Q: What does r2SCAN shifted to the HSE06 gap give for La2 S6 Sc1 V1 (P2_1/c, #14)?
A: The long-wavelength limit of the optical refractive index n<sub>∞</sub> is 2.71, the high-frequency relative permittivity is 7.35, the index of refraction n for 589 nm light is 2.53, the zero-frequency electronic birefringence Δn(0) is 0.086, the optical birefringence at 589 nm is 0.307 and the E<sub>onset</sub> (direct absorption, α = 1/μm) is 1.66 eV.

Q: What does r2SCAN+rVV10 shifted to the HSE06 gap give for C<sub>7</sub>H<sub>6</sub>ClNO<sub>5</sub> (P-1, triclinic)?
A: The long-wavelength limit of the optical refractive index n<sub>∞</sub> is 1.80, the high-frequency relative permittivity is 3.23, the index of refraction n for 589 nm light is 1.86, the zero-frequency electronic birefringence Δn(0) is 0.447, the optical birefringence at 589 nm is 0.522 and the Abbe number V<sub>d</sub> is 14.

Task: estimate the r2SCAN+rVV10 shifted to the HSE06 gap result for RbAs2Se4 (P-1).
Answer: long-wavelength limit of the optical refractive index n<sub>∞</sub> 3.07, high-frequency relative permittivity 9.44, index of refraction n for 589 nm light 3.86, zero-frequency electronic birefringence Δn(0) 0.708, optical birefringence at 589 nm 1.475 and E<sub>onset</sub> (direct absorption, α = 1/μm) 2.18 eV

Q: What does r2SCAN shifted to the HSE06 gap give for RbIrF<sub>6</sub> (R-3m, rhombohedral)?
A: The long-wavelength limit of the optical refractive index n<sub>∞</sub> is 1.63, the high-frequency relative permittivity is 2.66, the index of refraction n for 589 nm light is 1.65, the zero-frequency electronic birefringence Δn(0) is 0.008, the optical birefringence at 589 nm is 0.015 and the E<sub>onset</sub> (direct absorption, α = 1/μm) is 2.54 eV.